{"formula": "Cl5IIn2Pb", "sg": "P1", "xc": "DFT-r2SCAN", "transverse speed of sound in a polycrystal [km/s]": 1.065, "elastic Debye temperature [K]": 112.4}
{"formula": "CsF6GaZn", "sg": "P312", "xc": "DFT-HSE06", "remark": "doubtful: it includes the strain energy of another functional's geometry", "energy of formation [eV per atom]": -2.78}